First-principles data

compound; space group; case; theory; result
CSe2; Pa-3; -; optB88-vdW; "hole conductivity effective mass (directional harmonic mean) 1.192 m0; modulus of rigidity (Hill average) 2.34 GPa; Hill Young's modulus EH 6.58 GPa; elastic constant C11 12.46 GPa; elastic constant C12 10.98 GPa"
Na3Ba3Sb2Bi; P-62m; +2.4% shear strain between [11-20] and [0001]; MVS; hole conductivity effective mass (directional harmonic mean) 0.348 m0
trigonal Zn4S2SeTe; P3m1; -1% uniaxial strain along [0001]; GGA-PBEsol; "hole conductivity effective mass (directional harmonic mean) 0.280 m0; E(ε) − E(0) 0.881 meV atom⁻¹; uniaxial normal stress (compression negative) -1.097 GPa"
orthorhombic Ti2SiGeO8; Pmma; -; r²SCAN; hole conductivity effective mass (directional harmonic mean) 1.751 m0